Simulation summary

At the DFT-HSE06 level, a substitutional aluminum impurity at the indium site (Al_In) (10-fold site) in hexagonal Ba4SrIn6 [No. 187] (substituted fraction x = 1/18) shows a substitution energy of 0.5 eV.